Simulation summary

With r2SCAN with semicore states, we obtain for an O atom (bonded to 2 In and 1 Ga at 1.84 to 2.17 Å) in amorphous InGaZnO4 (cooled at 3 K/ps) (defect-free, quenched sample 1) (remark: such values missed their lab check; a learned potential made the glass) a quadrupole coupling C_Q of ¹⁷O of 5.22 MHz.
With HSE06 on r2SCAN geometries, we obtain for an O atom (bonded to 1 In and 3 Zn; 3.00 Å from the defect) at interstitial H (charge -1; as H on metal; nearest metals In at 1.8 Å, In at 1.9 Å, Zn at 2.2 Å, Zn at 2.9 Å and Zn at 3.2 Å) in amorphous indium gallium zinc oxide with an atomic ratio of In:Ga:Zn = 1:1:2 (remark: such values missed their lab check; a learned potential made the glass; usually not the lowest form at this charge; includes a lasting rearrangement of the glass; the sign means little, as η is near 1) a quadrupole coupling C_Q of ¹⁷O of 1.91 MHz.
With r2SCAN meta-GGA, we obtain for an O atom (bonded to 2 In and 2 Zn; 3.57 Å from the defect) at an O vacancy (charge 0; the missing O was bonded to 2 In and 1 Zn; nearest metals In at 1.3 Å, In at 2.2 Å, Zn at 2.8 Å, Ga at 3.2 Å and In at 3.5 Å) in amorphous indium gallium zinc oxide with an atomic ratio of In:Ga:Zn = 3:1:1 (remark: such values missed their lab check; a learned potential made the glass; includes a lasting rearrangement of the glass) a quadrupole coupling C_Q of ¹⁷O of 2.32 MHz and a field-gradient asymmetry η of 0.76.